Computed values

According to PET-OMat-S (machine-learned potential), a (10-10) slab of ZrHfC2 (R-3m) (thickness t = 4.8 Å) has a surface energy of 3.61 J/m².
According to DFT (PBEsol), the (11-20) surface of Na2LiSbO4 (P-6m2) (3.6 Å film) has a surface energy of 0.25 J/m².
According to PET-OMAD-S (machine-learned potential), a (11-20) slab of SnMgSSe (R3m) (thickness t = 7.8 Å) has a surface energy of 0.43 J/m².
According to DFT (PBEsol), a (110) slab of SnBeP2 (I-42d) (thickness t = 7.6 Å) has a surface energy of 1.00 J/m².
According to PBEsol+U, a (10-10) slab of 4H-ZnS (thickness t = 16.7 Å) (remark: doubtful: it includes the strain energy of another functional's geometry) has a surface energy of 0.64 J/m².
At the DFT (r2SCAN) level, a (100) slab of AlY2Si2 (Immm) (thickness t = 4.1 Å) (remark: doubtful: it includes the strain energy of another functional's geometry) shows a surface energy of 1.34 J/m².
At the DFT (PBEsol) level, a (11-20) slab of AuPt (P-6m2) (thickness t = 12.5 Å) shows a surface energy of 1.64 J/m².
According to DFT (PBEsol), a (10-10) slab of wurtzite ZnO (thickness t = 5.7 Å) (remark: doubtful: it includes the strain energy of another functional's geometry) has a surface energy of 0.85 J/m².